Computed values

cubic BaZrO3 (space group Pm-3m), Hf substituting for Ba, 1 in 8 by PBEsol (remark: doubtful: the moment doesn't fit the electron count, so bands are partly filled on this k-mesh) => theoretical largest energy gap near the Fermi level 3.358 eV, theoretical HOMO-LUMO gap 0.000 eV; vs measured: undoped BaZrO3 (cubic perovskite, Pm-3m): band gap = 5.3 eV
Pt3Rh2V3 (space group Pm, no. 6) by BEEF-vdW => mean density of states in a window of roughly ±0.4 eV centred on EF 1.038 states/eV per atom
half-Heusler BiNiSc (110) surface (space group F-43m, no. 216), slab thickness = 10.9 Å by r2SCAN => E_surf 1.29 J/m²
LiSrAs (space group Pnma), (010) surface, 4.5 Å film by GW (G0W0 from r2SCAN) => theoretical lowest direct band-gap energy E_dir 1.634 eV